First-principles data

r²SCAN+U gives orthorhombic CoFeF₆ (#74) a highest magnetic moment on any atom of 4.08 μB, a magnetic polarization J of 0.09 T and a magnetic energy difference ΔE = E_other − E_FM (lowest-energy other order) of -98 meV per magnetic atom.

r2SCAN gives cubic MgCr₂Se₄ (#227) a highest magnetic moment on any atom of 2.95 μB, a magnetic polarization J of 0.45 T and a magnetic energy difference ΔE = E_other − E_FM (lowest-energy other order) of 14 meV per magnetic atom.

r2SCAN predicts that monoclinic CsFeSiO₄ (#9) has a highest magnetic moment on any atom of 3.53 μB, a magnetic polarization J of 0.00 T and a magnetic energy difference ΔE = E_other − E_FM (lowest-energy other order) of -300 meV per magnetic atom.

r²SCAN+U predicts that rhombohedral Be₂CoCrO₄ (#166) has a highest magnetic moment on any atom of 2.37 μB, a magnetic polarization J of 0.00 T and a magnetic energy difference ΔE = E_other − E_FM (lowest-energy other order) of -45 meV per magnetic atom.

r2SCAN predicts that cubic CeB₆ (#221) (remark: the magnetic order is undecided) has a highest magnetic moment on any atom of 0.95 μB, a magnetic polarization J of 0.00 T and an unsigned degree of spin polarisation at E_F of 0.0 %. Experimentally, it has an ordered moment of 0.7 μB (CaB6 type, for Ce, 1.3 K).

PBE predicts that orthorhombic Sc₂TiMnC₄ (#71) has a highest magnetic moment on any atom of 1.27 μB, a magnetic polarization J of 0.17 T, an unsigned degree of spin polarisation at E_F of 7 % and a magnetic energy difference ΔE = E_other − E_FM (lowest-energy other order) of 12 meV per magnetic atom.

PBE gives hexagonal Eu(OH)Cl (#186) a highest magnetic moment on any atom of 6.69 μB, a magnetic polarization J of 1.06 T and a magnetic energy difference ΔE = E_other − E_FM (lowest-energy other order) of 1 meV per magnetic atom.

r²SCAN+U gives CeIBr2 (Cmcm) (remark: the magnetic order is undecided) a highest magnetic moment on any atom of 1.01 μB, a magnetic polarization J of 0.08 T and a magnetic energy difference ΔE = E_other − E_FM (lowest-energy other order) of 0.0 meV per magnetic atom.

r²SCAN+U gives tetragonal CsNiF₄ (#127) (remark: the magnetic order is undecided) a highest magnetic moment on any atom of 1.02 μB, a magnetic polarization J of 0.12 T and a magnetic energy difference ΔE = E_other − E_FM (lowest-energy other order) of 0.4 meV per magnetic atom.

r²SCAN+U gives FeIrO4 (I41md) a highest magnetic moment on any atom of 3.89 μB, a magnetic polarization J of 0.00 T, an unsigned degree of spin polarisation at E_F of 0.0 % and a magnetic energy difference ΔE = E_other − E_FM (lowest-energy other order) of -43.8 meV per magnetic atom.

r2SCAN predicts that rhombohedral Co₄As₃S₅ (#146) has a highest magnetic moment on any atom of 0.42 μB, a magnetic polarization J of 0.07 T, an unsigned degree of spin polarisation at E_F of 100 % and a magnetic energy difference ΔE = E_other − E_FM (lowest-energy other order) of 6 meV per magnetic atom.

r²SCAN+rVV10 predicts that Co2Se2ICl (Pmm2) (remark: the magnetic order is undecided) has a highest magnetic moment on any atom of 0.19 μB, a magnetic polarization J of 0.01 T, an unsigned degree of spin polarisation at E_F of 39 % and a magnetic energy difference ΔE = E_other − E_FM (lowest-energy other order) of 0.0 meV per magnetic atom.